Crystal  Symmetry  Case  Functional  Remark  Result
Mo$_4$Ti  R$\bar{3}$m  Sc dopant on a Ti site (ScTi), 1-in-7 replacement  r2SCAN+SOC  doubtful: it includes the strain energy of another functional's geometry  substitutional energy 0.92 eV
CoPtNiSi6  P3m1  neutral vacant Ni site (VNi), cell size N_atoms = 36  r2SCAN meta-GGA  -  DOS near E$_F$ (about ±0.4 eV) 0.219 states/eV per atom
Ba2Mg6In  C2/m  (100) surface, 15.9 Å film  DFT (PBEsol)  -  calculated electronic band gap 0.00 eV
Al$_2$CoTi  R$\bar{3}$m  (11$\bar{2}$0) surface, t$_{film}$ = 8.3 Å  r2SCAN+rVV10  -  calculated electronic band gap 0.00 eV
Hf6VSb2  P-62m  -  DFT-LDA  doubtful: it includes the strain energy of another functional's geometry  formation energy from the elements -0.37 eV/atom
Ir$_2$Ti  Cmmm  (100) surface, t$_{film}$ = 3.8 Å  r2SCAN meta-GGA  -  DOS near E$_F$ (about ±0.2 eV) 1.282 states/eV per atom
NiMg$_4$O$_5$  C2/m  -  PBEsol+SOC  -  max. atomic spin moment m$_s$ 1.521 Bohr magnetons; largest orbital moment magnitude on any atom 0.132 Bohr magnetons
BiSn$_2$InCu$_4$  Pmm2  -  HSE06 hybrid DFT  -  formation energy from the elements 0.01 eV/atom